First-principles data

Compound, Case, Method, Remark, Result
In-Ga-O in the amorphous phase (In:Ga at. ratio 1:5), "O atom (bonded to 1 In and 2 Ga; 3.29 Å from the defect) at an O vacancy (charge 0; the missing O was bonded to 3 Ga; nearest metals Ga at 1.5 Å, Ga at 1.6 Å, Ga at 2.1 Å, Ga at 3.3 Å and Ga at 3.4 Å)", r2SCAN, not checked against measurements; a learned potential made the glass; with the core hole its sign may differ, initial-state O 1s binding-energy shift (relative to its element's mean in the defect-free film) 0.28 eV; initial-state O 1s binding-energy shift (relative to the same atom without the defect) 0.10 eV
amorphous oxide with a metal composition of In:Ga:Zn = 1:3:6, "O atom (bonded to 1 In, 1 Ga and 1 Zn; 3.14 Å from the defect) at an O vacancy holding one H (charge +1; as H on metal; the missing O was bonded to 1 In, 1 Ga and 2 Zn; nearest metals Zn at 1.9 Å, Zn at 2.0 Å, Ga at 2.4 Å, In at 2.4 Å and Zn at 2.9 Å)", r2SCAN, "not checked against measurements; a learned potential made the glass; without the cell's charged background, about 0.2 eV higher per unit of positive charge; with the core hole its sign may differ", initial-state O 1s binding-energy shift (relative to its element's mean in the defect-free film) -0.10 eV; initial-state O 1s binding-energy shift (relative to the same atom without the defect) 0.04 eV
In-Zn-O in the amorphous phase (In:Zn at. ratio 1:1), "O atom (neighbours Zn at 1.97 Å (which has 4 O), In at 2.07 Å (6 O), Zn at 2.08 Å (4 O), In at 2.31 Å (6 O)), defect-free, melt-quenched sample 5", r2SCAN, not checked against measurements; a learned potential made the glass, initial-state O 1s binding-energy shift (relative to its element's mean in the defect-free film) -0.09 eV
amorphous oxide with a metal composition of In:Ga:Zn = 1:4:1, "O atom (bonded to 2 Ga and 1 Zn; 2.87 Å from the defect) at an O vacancy (charge 0; the missing O was bonded to 1 Ga and 2 Zn; nearest metals Zn at 1.5 Å, Ga at 1.7 Å, Zn at 1.9 Å, Ga at 3.2 Å and In at 3.6 Å)", r2SCAN, not checked against measurements; a learned potential made the glass; includes a lasting rearrangement of the glass; with the core hole its sign may differ, initial-state O 1s binding-energy shift (relative to its element's mean in the defect-free film) 0.46 eV; initial-state O 1s binding-energy shift (relative to the same atom without the defect) 0.61 eV
amorphous oxide with a metal composition of In:Ga:Zn = 1:1:4, "O atom (bonded to 4 Zn; 3.43 Å from the defect) at an O vacancy (charge +2; the missing O was bonded to 4 Zn; nearest metals Zn at 1.9 Å, Zn at 2.0 Å, Zn at 2.2 Å, Zn at 2.5 Å and Zn at 3.4 Å)", r2SCAN, "not checked against measurements; a learned potential made the glass; includes a lasting rearrangement of the glass; without the cell's charged background, about 0.2 eV higher per unit of positive charge; with the core hole its sign may differ", initial-state O 1s binding-energy shift (relative to its element's mean in the defect-free film) 0.43 eV; initial-state O 1s binding-energy shift (relative to the same atom without the defect) 0.37 eV
amorphous InGaZnO4 of low density (5.53 g/cm³), "O atom (of a hydroxyl; neighbours In at 2.18 Å (which has 6 O), In at 2.25 Å (6 O); H at 0.967 Å; 0.97 Å from the defect) at interstitial H (charge +1; as a hydroxyl; nearest metals In at 2.7 Å, In at 2.8 Å, In at 3.0 Å, Ga at 3.2 Å and Ga at 3.3 Å)", r2SCAN, "not checked against measurements; a learned potential made the glass; includes a lasting rearrangement of the glass; without the cell's charged background, about 0.2 eV higher per unit of positive charge; with the core hole its sign may differ", initial-state O 1s binding-energy shift (relative to its element's mean in the defect-free film) 0.31 eV; initial-state O 1s binding-energy shift (relative to the same atom without the defect) 0.59 eV
In-Zn-O in the amorphous phase (In:Zn at. ratio 5:1), "O atom (bonded to 3 In; 3.59 Å from the defect) at interstitial H (charge -1; as a hydroxyl; nearest metals In at 2.4 Å, In at 2.7 Å, In at 2.8 Å, In at 2.8 Å and Zn at 3.2 Å)", r2SCAN, "not checked against measurements; a learned potential made the glass; it may ionize in a larger cell; metals trap two of the electrons, and in HSE06 such forms are almost never as stable as charge +1; includes a lasting rearrangement of the glass; without the cell's charged background, about 0.2 eV higher per unit of positive charge; with the core hole its sign may differ", initial-state O 1s binding-energy shift (relative to its element's mean in the defect-free film) -0.05 eV; initial-state O 1s binding-energy shift (relative to the same atom without the defect) -0.12 eV
In-Ga-O in the amorphous phase (In:Ga at. ratio 2:1), "O atom (neighbours Ga at 2.11 Å (which has 6 O), In at 2.12 Å (5 O), In at 2.18 Å (5 O), In at 2.31 Å (4 O); 3.44 Å from the defect) at an O vacancy holding one H (charge -1; as H on metal; the missing O was bonded to 2 In and 1 Ga; nearest metals In at 1.6 Å, Ga at 1.8 Å, In at 2.2 Å, In at 3.5 Å and In at 3.5 Å)", r2SCAN, "not checked against measurements; a learned potential made the glass; it may ionize in a larger cell; metals trap two of the electrons, and in HSE06 such forms are almost never as stable as charge +1; without the cell's charged background, about 0.2 eV higher per unit of positive charge; with the core hole its sign may differ", initial-state O 1s binding-energy shift (relative to its element's mean in the defect-free film) -0.08 eV; initial-state O 1s binding-energy shift (relative to the same atom without the defect) 0.37 eV
In-Ga-O in the amorphous phase (In:Ga at. ratio 3:1), "O atom (bonded to 3 In; 2.61 Å from the defect) at an O vacancy holding one H (charge -1; as H on metal; the missing O was bonded to 2 In and 2 Ga; nearest metals Ga at 1.8 Å, In at 2.3 Å, In at 2.6 Å, Ga at 3.4 Å and Ga at 3.5 Å)", r2SCAN, "not checked against measurements; a learned potential made the glass; the structure isn't a minimum in HSE06; it may ionize in a larger cell; metals trap two of the electrons, and in HSE06 such forms are almost never as stable as charge +1; includes a lasting rearrangement of the glass; without the cell's charged background, about 0.2 eV higher per unit of positive charge; with the core hole its sign may differ", initial-state O 1s binding-energy shift (relative to its element's mean in the defect-free film) 0.02 eV; initial-state O 1s binding-energy shift (relative to the same atom without the defect) 0.31 eV
amorphous oxide with a metal composition of In:Ga:Zn = 1:1:2, "O atom (bonded to 1 Ga and 2 Zn; 3.90 Å from the defect) at an O vacancy holding one H (charge -1; as H on metal; the missing O was bonded to 2 In and 2 Zn; nearest metals Zn at 1.7 Å, Zn at 2.0 Å, In at 2.1 Å, In at 2.1 Å and In at 3.1 Å)", r2SCAN, "not checked against measurements; a learned potential made the glass; it may ionize in a larger cell; metals trap two of the electrons, and in HSE06 such forms are almost never as stable as charge +1; without the cell's charged background, about 0.2 eV higher per unit of positive charge; with the core hole its sign may differ", initial-state O 1s binding-energy shift (relative to its element's mean in the defect-free film) -0.61 eV; initial-state O 1s binding-energy shift (relative to the same atom without the defect) -0.10 eV
amorphous In-Ga-Zn oxide (In:Ga:Zn = 1:2:1), "O atom (bonded to 1 Ga and 3 Zn; 3.98 Å from the defect) at interstitial H (charge +1; as a hydroxyl; nearest metals Zn at 2.2 Å, Zn at 2.6 Å, Ga at 2.7 Å, Ga at 2.8 Å and In at 2.9 Å)", r2SCAN, "not checked against measurements; a learned potential made the glass; without the cell's charged background, about 0.2 eV higher per unit of positive charge; with the core hole its sign may differ", initial-state O 1s binding-energy shift (relative to its element's mean in the defect-free film) 1.02 eV; initial-state O 1s binding-energy shift (relative to the same atom without the defect) -0.01 eV
amorphous form of Ga2O3, "O atom (bonded to 3 Ga; 3.33 Å from the defect) at an O vacancy with one H 2.3 Å away (charge -1; as H on metal; the missing O was bonded to 3 Ga; the metals nearest to the vacant site are Ga at 1.0 Å, Ga at 1.7 Å, Ga at 3.0 Å, Ga at 3.5 Å and Ga at 3.6 Å)", r2SCAN, "not checked against measurements; a learned potential made the glass; metals trap two of the electrons; includes a lasting rearrangement of the glass; without the cell's charged background, about 0.2 eV higher per unit of positive charge; with the core hole its sign may differ", initial-state O 1s binding-energy shift (relative to its element's mean in the defect-free film) 0.40 eV; initial-state O 1s binding-energy shift (relative to the same atom without the defect) -0.20 eV